crystal	space group	functional	remark	net moment [μB per atom]
Hf5ZrC4	C2/m	DFT-r2SCAN	-	0.0
chalcopyrite CdSnP2	I-42d	r²SCAN+rVV10	-	0.0
SiC4N4H10	C2/c	DFT-r2SCAN	-	0.0
Sc3N2S	P6_3/mmc, hexagonal	DFT-r2SCAN	-	0.0
Ge2VO6	P4_2/mnm, tetragonal	r²SCAN+U	-	0.0
Pt2NiSc4	R-3m, rhombohedral	DFT-r2SCAN	-	0.0
PtTe5	P21/m	DFT-r2SCAN	-	0.0
nickel pyrophosphate	C2/m, monoclinic	r²SCAN+U	-	0.0
samarium aluminate perovskite	-	PBE0	4f moments left out	0.0
Cu3NaS3	R-3, rhombohedral	DFT-r2SCAN	-	0.0
Ag4Sc3	I4/mmm, tetragonal	DFT-r2SCAN	-	0.0
Ni3RhGa4	P4/mmm	DFT-r2SCAN	-	0.0
magnesium fluoride	Pa-3, cubic	DFT-r2SCAN	-	0.0
BaTe2O6	Cmcm	DFT-r2SCAN	-	0.0
cubic magnesium hexafluorozirconate	-	DFT-r2SCAN	-	0.0
W2SrO6	C2/m, monoclinic	r²SCAN+U	the magnetic order is undecided	0.2
NbTl3Se4	I-43m, cubic	HSEsol	-	0.0
La2SbI2	P-3m1, trigonal	rev-vdW-DF2	-	0.0
Al4SbAs3	P-43m, cubic	HSEsol	-	0.0
Sb4Se3S3	Pmc21	HSE06+D3	-	0.0
WTaB	P4/mbm, tetragonal	DFT-r2SCAN	-	0.0
TiCa6O8	Fm-3m, cubic	DFT-HSE06	-	0.0
Ag2BeSiTe4	I-4	DFT-r2SCAN	-	0.0
NiHo2Si	Amm2, orthorhombic	DFT-r2SCAN	4f moments left out	0.0
Zn4Pt2Y	I4/mmm, tetragonal	DFT-r2SCAN	-	0.0
PdBa4O6	R-3c, rhombohedral	DFT-r2SCAN	-	0.0
Nb3Zr	Immm, orthorhombic	DFT-r2SCAN	-	0.0
MgHgSn2As4	I-4	DFT-r2SCAN	-	0.0
ScTi2O5	C2/c	DFT-r2SCAN	the magnetic order is undecided	0.1
β-yttrium fluoride	-	DFT-r2SCAN	-	0.0
Ba2NiO6H6	P2_1/c, monoclinic	r²SCAN+U	-	0.0
InKO2	R-3m, rhombohedral	r²SCANh	-	0.0